First-principles data

| formula | space group | system | functional | remark | Ru defect site moment along the supercell's total magnetic moment [μB] |
|---|---|---|---|---|---|
| cubic elemental silver | Fm-3m, No. 225 | Ru_Ag | GGA-PBEsol | it's magnetic in only some functionals | 0.00 |
| CoSi | P213 | Ru on Si's site | GGA-PBEsol | it's magnetic in only some functionals | 0.00 |